According to MACE-MPA-0 (machine-learned potential), GeSi3 in P3m1 (-1.6% uniaxial strain along [0001]) has a lowest ω<sub>opt</sub>(Γ) (< 0 if imaginary) of 114.0 cm-1.

At the GGA-PBEsol level, O3-lithium cobalt dioxide shows a lowest ω<sub>opt</sub>(Γ) (< 0 if imaginary) of 247.2 cm-1.

At the GGA-PBEsol level, NiAs-type nickel monoantimonide shows a lowest ω<sub>opt</sub>(Γ) (< 0 if imaginary) of 133.7 cm-1.

According to rev-vdW-DF2, HfSSe in P3m1 (+1.5% shear strain between [0001] and [1-100]) has a lowest ω<sub>opt</sub>(Γ) (< 0 if imaginary) of 107.4 cm-1.